DFT results

Compound	System	Theory	Remark	Ionization energy [eV]
ScBi₂SbTe₆	2D sheet	PBE	doubtful	4.97
Ga2SeS	sheet	PBE	doubtful	6.13
PtTiS₂Te₂	2D sheet, fixed ZrPtS₂Te₂ cell	r2SCAN	doubtful	4.87
HfSeTe	sheet, +4.8% biaxial strain in its plane	PBE	doubtful	5.15
Ge₃Si₃P₄As₂	2D sheet, in-plane ε_xx = ε_yy = +1%	HSE06@PBE	doubtful	5.90
Mo₃WS₈	2D sheet, uniaxially strained by +4.5% along a shortest lattice vector	r2SCAN	-	5.93
PtSnSe₄	2D sheet	PBE	-	5.65
Bi2S3	sheet, +6% uniaxial strain along a shortest lattice vector, other dimensions held	PBE	-	6.47
GeSb₂S₄	2D sheet	LDA	doubtful	5.05
BaSb₂Te₄	2D sheet	r2SCAN	-	5.57
MoWSe₄	2D sheet, uniaxial strain ε_yy = +0.75%, y in-plane and ⊥ shortest lattice vector	WC	-	5.28
In4Te2SeS	sheet	PBEsol	-	5.64
GeBi2STe3	sheet, +1.5% uniaxial strain in its plane, at right angles to a shortest lattice vector	HSE06	doubtful	5.51
InSbTe₃	2D sheet, uniaxially strained by +1% along a shortest lattice vector	PBEsol	doubtful	4.82
PbSnSSe	2D sheet, in-plane ε_xx = ε_yy = +0.75%	LDA	doubtful	4.92
Bi₂Te₃	2D sheet, in-plane ε_xx = ε_yy = +1.5%	HSE06+D4	-	5.91